Crystal; Symmetry; Method; Computed Eg [eV]; experiment
CuPt-type In₀.₅Ga₀.₅P; -; hybrid DFT (HSE06); 1.48; band gap 1.8 eV (CuPt-ordered, 298 K, approximate, spontaneously ordered sample)
Ba16GeO17; P21/m; r2SCAN+rVV10; 1.05; -
ordered Hg₀.₅Cd₀.₅Te; I4̄2d; hybrid DFT (HSE06); 0.69; -
CaMg₂Se₃; P3̄m1; DD-RSH-CAM with spin-orbit coupling; 3.62; -
Pt₂Cu; P6₃/mmc; DFT (r2SCAN); 0.00; -
chalcopyrite silver gallium telluride; -; hybrid DFT (HSE06); 1.19; band gap 1.35 eV (chalcopyrite)
TlBaLaSc₂Se₂S₄; Cc; hybrid DFT (HSE06); 2.27; -
Li₅NbO₅; C2/m; DFT (r2SCAN); 3.59; -
NaInBiSb3; Pnma; hybrid DFT (HSE06); 0.64; -
AgAuGa₂S₄; Pbam; r2SCANh; 2.08; -
Zn₄GeAs₄; P1; hybrid DFT (HSE06); 0.32; -
BeGa2GeN4; Pc; r2SCAN+rVV10; 3.21; -
CaAlTiN3; Cc; hybrid DFT (HSE06); 3.88; -
ZnCoAlO₄; Imma; DD-r2SCANH with spin-orbit coupling; 5.04; -
KNaSnSi₃As₆; P1̄; hybrid DFT (HSE06); 1.30; -
Na₃Cu₃SeS₂; Cmcm; hybrid DFT (HSE06); 1.74; -